Calculated properties

With HSE06, we obtain for LaZrSe₃ (Cmcm, No. 63) a calculated band gap E_g of 0.0 eV. Calculations on CaSbF₅ (Cc, No. 9) with HSE06 yield a calculated lowest direct bandgap of 6.06 eV, a calculated E_g (with SOC) of 6.00 eV and a calculated smallest same-k valence-to-conduction gap with SOC of 6.02 eV. Calculations on MgZn₂Al₆ (C2/m, No. 12) with r2SCAN yield a density of electronic states at ε_F of 0.36 per eV per atom. Calculations on NaTlIrF₆ (P3̄1c, No. 163) with r2SCAN yield a closest Ir–F contact distance of 1.95 Å, a closest Na–F contact distance of 2.31 Å and a closest Tl–F contact distance of 2.77 Å. With r2SCAN+rVV10, we obtain for C13H20BrNO4 (P-1) an electron effective mass in a direction tilted 11 degrees from the c axis of 3.7 m_e, an electron m* at 22° relative to [11̄0] of 9.9 m_e and an electron effective mass at 15° from the normal to the bc plane of 29 m_e. Calculations on Y3CuAu2Cd2In (Amm2) with r2SCAN yield a formation energy from the elements of -0.7 eV per atom. With r2SCAN, we obtain for CaY4Ag5 (P4/mmm) a number of electrons in occupied 4d states per Y atom of 2.2, an E_F-referenced center of mass of the occupied Y 4d partial DOS of -1.88 eV, a number of electrons in occupied 4d states per Ag atom of 9.8 and an E_F-referenced center of mass of the occupied Ag 4d partial DOS of -5.18 eV. Calculations on LaMnNi₃Al (P6̄m2, No. 187) with r2SCAN yield an optical dielectric constant (real part, 633 nm) of -2.7 and an imaginary dielectric function ε_2(633 nm) of 19.